C8H10INO (P-1, triclinic)
functional: SevenNet-0+D3(BJ) (machine-learned potential)
frequency of the lowest Γ-point optical mode (negative values denote imaginary frequencies): 38.98 cm^-1

Li2InGaS4 (I-42m)
functional: PET-MAD-S 1.6+D3(BJ) (machine-learned potential)
frequency of the lowest Γ-point optical mode (negative values denote imaginary frequencies): 91.94 cm^-1

LaSiNbO6 (P-31c)
functional: SevenNet-l3i5 (machine-learned potential)
frequency of the lowest Γ-point optical mode (negative values denote imaginary frequencies): 80.63 cm^-1

Y2Pd4In3 (P-3m1)
functional: SevenNet-l3i5 (machine-learned potential)
frequency of the lowest Γ-point optical mode (negative values denote imaginary frequencies): -34.99 cm^-1

Ni9AuSn2 (P4/mmm)
functional: PBEsol
frequency of the lowest Γ-point optical mode (negative values denote imaginary frequencies): 80.82 cm^-1

PbMn2SeTe2 (P3m1)
functional: SevenNet-0 (machine-learned potential)
remark: not the ground state
frequency of the lowest Γ-point optical mode (negative values denote imaginary frequencies): 17.67 cm^-1

Pt3Co4 (Imm2, orthorhombic)
functional: PET-OMat-S (machine-learned potential)
frequency of the lowest Γ-point optical mode (negative values denote imaginary frequencies): 61.03 cm^-1

TaMnIrNi (Pmmm)
functional: PBEsol
frequency of the lowest Γ-point optical mode (negative values denote imaginary frequencies): 136.0 cm^-1